Computed values

the reaction Rh(acac)(cod)* → Rh(cyclo[CH2CH2CHCHCH2CHCHCH])(acac)* + H* on Rh(100), acac: acetylacetonate, cod: 1,5-cyclooctadiene by rev-vdW-DF2 (remark: this method missed its lab check) => Ea from the adsorbed reactant 0.50 eV, Ea,app (from the gas-phase reactant) -2.76 eV
reaction Mo(CH2CHCH2)Cp(CO)2* → Mo(CH2CHCH2)Cp(CO)* + CO* on Mo(110) precovered with 4.6 NH per nm², A = 1.75 nm² by optB88-vdW//rev-vdW-DF2 (remark: the same calculation in rev-vdW-DF2 missed its lab check on clean surfaces' barriers; the barrier may be too high, as the path starts above the reactants' lowest state) => Ea from the adsorbed reactant 0.65 eV, Ea,app (from the gas-phase reactant) -3.82 eV, transition-state energy relative to that on the clean surface, both referenced to the gas phase 0.69 eV
the reaction Al(CH3CH(CH2)CH3)F* → Al(CH3CH(CH2)CH3)* + F* on Al-terminated D023-ZrAl3(110) by r²SCAN+rVV10//rev-vdW-DF2 (remark: the same calculation in rev-vdW-DF2 missed its lab check) => Ea from the adsorbed reactant 0.47 eV
surface reaction H2O2* → OOH* + H* on the (111) face of iridium at an initial methylcyclopentadienyl (MeCp) coverage of 1.9 nm⁻², A = 1.61 nm² by RPBE//rev-vdW-DF2 => Ea from the adsorbed reactant 0.48 eV
reaction Ru(CH2CHCHCH2)(PhEt)* → Ru(CH2CHCHCH2)* + PhEt* on Ru(0001) precovered with 7.5 CO per nm², 1.59 nm² cell, PhEt: ethylbenzene by RPBE//rev-vdW-DF2 (remark: an adsorbate's ring lies on the surface, and has nearly left its metal; an adsorbed state may be short-lived; the reactant is unbound in this method, so this means little) => Ea from the adsorbed reactant 0.54 eV
elementary step *SiH2OCH(CH3)2 → *SiHOCH(CH3)2 + *H on the Si/Ti-terminated (131) facet of TiSi2 (C54 structure, a < b < c) by optB88-vdW//rev-vdW-DF2 (remark: the same calculation in rev-vdW-DF2 missed its lab check) => Ea from the adsorbed reactant 0.74 eV
H loss from cyclo[CH2CH2CH2CHCH]* to the surface, giving cyclo[CH2CH2CHCHCH]* + H*, on Hf/N-terminated HfN(100) by r²SCAN+rVV10//rev-vdW-DF2 (remark: the same calculation in rev-vdW-DF2 missed its lab check) => Ea from the adsorbed reactant 0.90 eV, Ea,app (from the gas-phase reactant) -0.71 eV
H scission step SiH2OC(CH3)(CHC(CH3)(O))* → SiHOC(CH3)(CHC(CH3)(O))* + H* on the (111) facet of Pt by optB88-vdW//rev-vdW-DF2 (remark: the same calculation in rev-vdW-DF2 missed its lab check; the saddle is mainly another motion than the bond's breaking) => Ea from the adsorbed reactant 0.14 eV